Simulation summary

At the r2SCAN level, tetragonal Mn₂Ga₃ in P4/m, #83 shows a net magnetization of 0.00 μ_B/atom.
At the r²SCAN+rVV10 with HSE06 band edges level, tetragonal SnO₂(110) with a B1 NdS(100) overlayer (remark: this method failed a lab check: a barrier's change between two metals on one substrate; 4f levels left out) shows a Schottky barrier height for electrons of -0.466 eV and a Schottky barrier height for holes of 3.32 eV.
According to r²SCAN with HSE06 band edges, Re on AlGaAs2(110) (remark: this method failed a lab check: a barrier's change between two contacts on one III–V crystal; this method failed a lab check: a barrier's change between two nitrides or other such compounds on Si or Ge) has a Schottky barrier height for electrons of 0.606 eV and a Schottky barrier height for holes of 1.13 eV.
At the r²SCAN+rVV10 level, orthorhombic P(010) on α-Li₂O(111) shows an interface separation energy of 0.383 J/m2, a closest atomic contact across the interface of 2.75 angstrom and an interface dipole of 0.721 eV.